Relaxed structures from a DFT study of Na on Ga's site in GaAlAs2 (P-4m2)

They can include metastable forms and reference structures, such as a clean host or a free molecule. Learned potentials proposed many of the starting structures, and made any amorphous part.

A periodic cell (Al12As24Ga11Na, net moment 2 μB), relaxed in HSE06:
48
Lattice="-4.0142 -8.0284 -5.6691 4.0142 -8.0284 5.6691 -8.0284 4.0142 5.6691" pbc="T T T"
Na -3.976 -8.012 -5.423
Al -6.095 -6.009 -2.818
As -2.022 -12.089 -1.419
As -6.02 -8.032 -1.44
As -1.994 -8.015 -1.448
As -5.991 -3.994 -1.431
As -1.987 -3.966 -1.414
Ga -4 -8.019 -0.031
Ga -8.026 -4.011 -0.041
Ga -3.995 -4.01 -0.005
As -4.012 -10.021 1.377
As -0.002 -10.01 1.403
As -8.018 -6.023 1.392
As -4.02 -6.022 1.397
As -0.003 -6.026 1.41
As -8.021 -2.006 1.394
As -4.026 -1.992 1.385
As 0.004 -2.33 1.642
As 0.001 -13.711 1.651
Al -6.001 -10.061 2.81
Al -2.019 -10.032 2.804
Al 1.995 -10 2.82
Al 1.995 -6.062 2.824
Al -6.023 -6.026 2.817
Al -2.021 -6.028 2.814
Al -6.017 -2.009 2.808
Al -9.972 -6.05 2.872
Al -9.969 -1.961 2.871
Al -2.075 -2.037 2.862
As -5.921 -12.048 4.168
As -6.03 -8.041 4.213
As -2.058 -8.034 4.219
As 1.958 -8.035 4.206
As -6.019 -4.015 4.221
As -5.997 0.002 4.21
As -2.038 -4.047 4.258
Ga -8.036 -7.981 5.617
Ga -0.013 -8.043 5.572
Ga -8.016 -4.002 5.646
Ga -7.999 -0.029 5.613
Ga -4.042 -8.023 5.652
Ga -4.038 -4.027 5.685
Ga -0.019 -4.018 5.665
Ga -4.012 -0.016 5.663
As -0.012 -6.052 7.037
As -4.022 -6.036 7.089
As -4.016 -2.015 7.088
Al -1.99 -6.005 8.476

A periodic cell (Al12As24Ga11Na), relaxed in DD-RSH-CAM:
48
Lattice="-4.0142 -8.0284 -5.6691 4.0142 -8.0284 5.6691 -8.0284 4.0142 5.6691" pbc="T T T"
Na -3.999 -7.98 -5.377
Al -6.1 -5.984 -2.802
As -1.991 -8.026 -1.465
As -2.019 -12.119 -1.436
As -6.023 -8.028 -1.442
As -6.007 -3.968 -1.397
As -1.984 -3.941 -1.414
Ga -8.063 -4.007 -0.059
Ga -3.997 -8.015 -0.046
Ga -3.989 -3.997 -0.003
As -4.008 -10.017 1.369
As -0.001 -10.05 1.394
As -8.027 -6.015 1.4
As -4.022 -6.021 1.398
As -0.014 -6.024 1.389
As -8.024 -2.002 1.405
As -4.019 -1.981 1.401
As -0.002 -13.696 1.704
As 0.004 -2.284 1.654
Al -5.989 -10.096 2.802
Al -2.018 -10.041 2.795
Al 1.979 -6.097 2.802
Al -6.027 -6.027 2.807
Al -2.02 -6.028 2.805
Al -6.017 -1.996 2.808
Al -9.984 -6.073 2.866
Al -9.966 -1.95 2.877
Al -2.058 -2.043 2.865
As -6.004 -12.04 4.205
As -6.017 -8.053 4.19
As -2.05 -8.038 4.215
As 2.011 -8.044 4.217
As -6.015 -4.014 4.211
As -5.996 0.016 4.208
As -2.041 -4.061 4.265
Ga -8.026 -8.05 5.586
Ga -4.038 -8.025 5.647
Ga 0.015 -8.041 5.551
Ga -8.017 -4.018 5.627
Ga -7.998 0.019 5.615
Ga -4.038 -4.035 5.687
Ga -0.007 -4.028 5.657
Ga -4.015 -0.015 5.669
As -0.007 -6.066 7.042
As -4.01 -6.045 7.102
As -4.015 -2.022 7.097
Al -6.031 -5.974 8.473
Al -1.974 -5.973 8.485

A periodic cell (Al12As24Ga11Na, charge -1, net moment 1 μB), relaxed in DD-RSH-CAM:
48
Lattice="-4.0142 -8.0284 -5.6691 4.0142 -8.0284 5.6691 -8.0284 4.0142 5.6691" pbc="T T T"
Na -4 -7.936 -5.519
Al -6.086 -5.997 -2.808
As -6.028 -8.041 -1.452
As -1.989 -8.038 -1.476
As -2.013 -12.113 -1.45
As -6.006 -3.986 -1.407
As -1.975 -3.957 -1.415
Ga -3.996 -8.017 -0.056
Ga -8.053 -4.011 -0.059
Ga -3.987 -4.004 -0.009
As -0.013 -10.059 1.37
As -3.999 -10.019 1.354
As -8.04 -6.022 1.398
As -4.021 -6.027 1.399
As -0.023 -6.019 1.368
As -8.027 -2.01 1.402
As -4.012 -1.994 1.404
As -0.003 -2.156 1.575
As 0.008 -13.753 1.674
Al -5.981 -10.086 2.787
Al -2.016 -10.047 2.795
Al 1.974 -10.012 2.799
Al -10.025 -6.081 2.847
Al 1.961 -6.089 2.794
Al -6.035 -6.032 2.805
Al -2.014 -6.039 2.809
Al -6.018 -2.002 2.81
Al -2.026 -2.058 2.852
Al -9.971 -1.959 2.882
As -5.957 -12.045 4.152
As -6.031 -8.057 4.187
As 1.964 -8.052 4.162
As -2.057 -8.049 4.213
As -6.025 -4.021 4.211
As -6.013 0.01 4.21
As -2.051 -4.061 4.256
Ga -8.039 -8.051 5.604
Ga 0.01 -8.057 5.555
Ga -4.048 -8.03 5.646
Ga -8.031 -4.019 5.642
Ga -0.006 -4.036 5.645
Ga -4.041 -4.045 5.686
Ga -8.007 0.037 5.66
Ga -4.019 -0.02 5.661
As 0.003 -6.074 7.027
As -4.021 -6.051 7.101
As -4.022 -2.024 7.092
Al -1.967 -5.995 8.472

A periodic cell (Al12As24Ga11Na, charge -2), relaxed in DD-RSH-CAM:
48
Lattice="-4.0142 -8.0284 -5.6691 4.0142 -8.0284 5.6691 -8.0284 4.0142 5.6691" pbc="T T T"
Al -2.026 -10.096 -2.802
Al -5.998 -5.963 -2.819
Al -2.016 -5.933 -2.794
As -6.018 -8.02 -1.454
As -1.982 -8.012 -1.487
As -1.993 -12.102 -1.421
As -6.002 -3.981 -1.383
As -1.955 -3.953 -1.39
Ga -3.981 -8.006 -0.055
Ga -0.027 -12.086 0.042
Ga -8.017 -8.033 -0.002
Ga -0.017 -8.026 -0.013
Na -12.009 -4.006 0.004
Ga -8.03 -3.99 -0.018
Ga -3.975 -3.988 0.006
Ga 0.019 -3.973 0.056
As -3.991 -10.004 1.366
As -0.029 -10.04 1.366
As -8.048 -6.016 1.429
As -4.019 -6.018 1.418
As -0.029 -6.023 1.38
As -8.048 -1.994 1.446
As -4 -1.986 1.438
As 0.02 -13.936 1.559
As 0.002 -2.111 1.56
Al -5.971 -10.052 2.797
Al -2.008 -10.04 2.82
Al 1.941 -10.026 2.803
Al 1.946 -6.066 2.813
Al -6.035 -6.032 2.828
Al -2.012 -6.032 2.831
Al -6.019 -1.988 2.828
Al -1.99 -2.054 2.866
As -5.875 -12.039 4.109
As 1.919 -8.055 4.126
As -6.062 -8.047 4.226
As -2.057 -8.041 4.233
As -6.026 -4.012 4.226
As -6.018 0.017 4.237
As -2.053 -4.05 4.277
Ga 0.013 -8.05 5.583
Ga -4.057 -8.031 5.661
Ga -4.043 -4.042 5.712
Ga 0.002 -4.036 5.662
As -4.028 -6.053 7.128
As 0.04 -6.071 7.055
As -4.025 -2.009 7.113
Al -1.945 -6.006 8.471

A periodic cell (Al12As24Ga11Na), relaxed in DD-RSH-CAM:
48
Lattice="-4.0142 -8.0284 -5.6691 4.0142 -8.0284 5.6691 -8.0284 4.0142 5.6691" pbc="T T T"
Na -3.974 -8.01 -5.425
Al -6.095 -6.012 -2.82
As -1.993 -8.016 -1.453
As -2.021 -12.086 -1.422
As -6.019 -8.033 -1.445
As -6 -3.996 -1.436
As -1.987 -3.968 -1.416
Ga -3.999 -8.019 -0.032
Ga -8.034 -4.011 -0.036
Ga -3.998 -4.012 -0.007
As -4.013 -10.021 1.384
As -0.001 -10.014 1.408
As -8.019 -6.023 1.399
As -4.019 -6.022 1.402
As -0.001 -6.022 1.414
As -8.023 -2.004 1.401
As -4.025 -1.993 1.388
As 0.004 -2.312 1.641
As 0 -13.727 1.652
Al -6.005 -10.058 2.81
Al -2.018 -10.034 2.804
Al 1.996 -10.004 2.823
Al 1.996 -6.058 2.825
Al -6.022 -6.025 2.816
Al -2.019 -6.026 2.814
Al -6.017 -2.009 2.808
Al -9.975 -6.049 2.871
Al -9.972 -1.963 2.871
Al -2.073 -2.036 2.86
As -5.93 -12.048 4.162
As -6.028 -8.039 4.207
As -2.054 -8.034 4.215
As 1.972 -8.034 4.202
As -6.019 -4.014 4.215
As -5.996 0.001 4.205
As -2.04 -4.046 4.253
Ga -8.034 -7.99 5.618
Ga -0.005 -8.043 5.572
Ga -8.016 -4.002 5.647
Ga -7.997 -0.02 5.614
Ga -4.04 -8.024 5.652
Ga -4.04 -4.029 5.685
Ga -0.02 -4.017 5.664
Ga -4.011 -0.016 5.662
As -0.014 -6.051 7.042
As -4.024 -6.037 7.094
As -4.018 -2.015 7.092
Al -1.994 -6.008 8.476
